Calculated properties

According to r2SCAN, a (100)-oriented film of ZnCu<sub>5</sub>Au<sub>4</sub> (slab thickness of about 13 Å, indexed in the ordered cell, Au atoms nearest the surface replaced with Pt) has a mean density of states in a window of roughly ±0.2 eV centred on E<sub>F</sub> of 0.311 states/eV per atom. At the HSE06 level, Au<sub>4</sub>VHf(110) (space group #123) (4.9 Å thick film) shows a mean density of states in a window of roughly ±0.2 eV centred on E<sub>F</sub> of 0.472 states/eV per atom, a spin polarization near E<sub>F</sub> of -20.32 % and a maximum site-projected spin moment of 2.519 Bohr magnetons. According to LDA, InAu<sub>2</sub>Ni (space group #139) has a mean density of states in a window of roughly ±0.2 eV centred on E<sub>F</sub> of 0.500 states/eV per atom and a Fermi-surface average of v<sub>F</sub> of 7.645 10⁵ m/s. At the HSE06 level, V<sub>3</sub>SiC(110) (space group #63) (8.6 Å thick film) shows a mean density of states in a window of roughly ±0.2 eV centred on E<sub>F</sub> of 0.422 states/eV per atom. According to r2SCAN, WIrRh (space group P21/m) has a mean density of states in a window of roughly ±0.2 eV centred on E<sub>F</sub> of 0.638 states/eV per atom. According to BEEF-vdW, Ta3Mo (space group P21/m) has a mean density of states in a window of roughly ±0.2 eV centred on E<sub>F</sub> of 0.914 states/eV per atom. At the PBEsol level, CuHf<sub>4</sub>P(101) (space group #124) (4.0 Å thick film) shows a mean density of states in a window of roughly ±0.2 eV centred on E<sub>F</sub> of 0.932 states/eV per atom. According to r2SCAN+rVV10+SOC, CuAgCaSi<sub>2</sub> (space group #119) has a mean density of states in a window of roughly ±0.2 eV centred on E<sub>F</sub> of 0.269 states/eV per atom.